Computed values

cubic C in Fd3̄m, Au_C center, charge +2, spin 1/2, about C3v symmetry, nucleus: C with 3 C at 1.48 to 1.51 Å and 1 Au at 1.90 Å, 3.16 Å from the atom with the most spin, mean of 3 alike by HSE → ¹³C isotropic hyperfine parameter a_iso 3.39 MHz, ¹³C anisotropic hyperfine parameter b (A∥ = a + 2b) 5.22 MHz, spin-up minus spin-down electron count in the atom's Voronoi cell 0.041 electrons, integrated s spin density inside the atomic PAW sphere 0.001 electrons, site-projected net spin of p character (PAW sphere) 0.023 electrons
3C-CSi, Siᵢ center, 3C polytype, charge +3, spin 1/2, about C3v symmetry, nucleus: C with 4 Si at 1.87 to 1.91 Å, 4.73 Å from the atom with the most spin, mean of 3 alike by DD-PBE0 on HSE06 geometries (remark: the cell is far too small for this state) → ¹³C isotropic hyperfine parameter a_iso 22.4 MHz, ¹³C anisotropic hyperfine parameter b (A∥ = a + 2b) 0.04 MHz, spin-up minus spin-down electron count in the atom's Voronoi cell 0.004 electrons